Computed values

[r2SCAN+rVV10//rev-vdW-DF2] elementary step RuF5* + Zn* → RuF4* + ZnF* on Ru(0001) (remark: this method puts whole depositions too far uphill): energy change of the surface reaction, each species adsorbed on its own = -0.50 eV